DFT results

HSE06 on r2SCAN geometries run on ZnO (zinc oxide) [P6_3mc], substitutional Na on the Zn site at a pure-screw threading dislocation (b = c), pure screw, b = [0001] along its own line, minimum-energy core found, single defect in a cell 10.4 Å long along the line (remark: the same calculation in r2SCAN missed its lab check in Si) finished: binding energy to the dislocation (positive = attractive) at a Fermi level 0.39 eV above the VBM = 2.90 eV, binding energy to the dislocation (positive = attractive) at a Fermi level 2.42 eV above the VBM = 1.42 eV
r2SCAN on PBEsol geometries run on Ag [Fm-3m], Al solute substituting for Ag at the edge dislocation with Burgers vector 1/2⟨110⟩, b = 1/2⟨110⟩, ξ ∥ ⟨112⟩, (111) glide plane, defect repeated periodically every 9.9 Å along the line (remark: this method missed its lab check) finished: segregation energy to the dislocation, sign chosen so that positive means attraction = 0.13 eV
HSE06 on r2SCAN geometries run on ZnSe (zinc selenide) [F-43m], arsenic on the selenium sublattice at the Se-core 30° Shockley partial dislocation, b = 1/6⟨112⟩, ξ ∥ ⟨110⟩, slip plane (111), lowest-energy core configuration found, one defect every 16.0 Å along the line (remark: the same calculation in r2SCAN missed its lab check in Si; includes the potential of a charged line, which depends on the cell) finished: binding energy to the dislocation (positive = attractive) at a Fermi level 1.03 eV above the VBM = 1.54 eV, binding energy to the dislocation (positive = attractive) at a Fermi level 2.31 eV above the VBM = -0.24 eV
dielectric-dependent r2SCAN hybrid on r2SCAN geometries run on C [Fd-3m], N interstitial at the Lomer dislocation, Burgers vector 1/2⟨110⟩, line along ⟨110⟩, glide plane (001), core structure: 5/7 ring, one defect per 10.1 Å of line (remark: the same calculation in r2SCAN missed its lab check in Si; the crystal between the cell's cores is strongly sheared) finished: binding energy to the dislocation (positive = attractive) for a mid-gap Fermi level, charge state -1 at the core and 0 in the bulk = 7.33 eV